Computed values

1. 4H-SiC (P63mc), Y on Si's site, 4H polytype, charge 0, spin 1/2, on the quasi-cubic site of Si, about Cs symmetry, nucleus: C with 3 Si at 1.85 to 1.88 Å and 1 Y at 2.23 Å, with the most spin: hybrid DFT (HSE06) ¹³C isotropic hyperfine parameter a_iso 70.8 MHz, anisotropic ¹³C HFC A_aniso (A∥ = A_iso + 2A_aniso) 54.3 MHz, Voronoi spin population of the atom 0.571 electrons, spin-up minus spin-down s occupation in the atom's PAW sphere 0.020 electrons, integrated p spin density inside the atomic PAW sphere 0.308 electrons
2. C (Fd-3m), H interstitial defect, charge 0, spin 1/2, about D3d symmetry, nucleus: C with 4 C at 1.54 to 1.56 Å, 2.53 Å from the atom with the most spin, mean of 12 alike: PBEsol on HSE06 geometries ¹³C isotropic hyperfine parameter a_iso 5.58 MHz, anisotropic ¹³C HFC A_aniso (A∥ = A_iso + 2A_aniso) 0.75 MHz, Voronoi spin population of the atom 0.005 electrons
3. Si, complex of C on a lattice site and Zn on a lattice site, charge 0, spin 1, about C3v symmetry, nucleus: C with 3 Si at 1.95 Å and 1 Zn at 2.08 Å, part of the defect, 4.04 Å from the atom with the most spin: hybrid DFT (HSE06) ¹³C isotropic hyperfine parameter a_iso -3.81 MHz, anisotropic ¹³C HFC A_aniso (A∥ = A_iso + 2A_aniso) -0.75 MHz, Voronoi spin population of the atom 0.012 electrons, spin-up minus spin-down s occupation in the atom's PAW sphere -0.001 electrons, integrated p spin density inside the atomic PAW sphere 0.006 electrons
4. AlN, C interstitial defect, charge +3, spin 1/2, about C3v symmetry, nucleus: C with 3 N at 1.46 to 1.47 Å and 3 Al at 2.24 to 2.25 Å, part of the defect and with the most spin: r2SCAN on HSE06 geometries (remark: this charge is never the stable one; a lower, rearranged state exists; in a test radical the isotropic part was over 25% off the all-electron value) ¹³C isotropic hyperfine parameter a_iso 321 MHz, anisotropic ¹³C HFC A_aniso (A∥ = A_iso + 2A_aniso) 59.7 MHz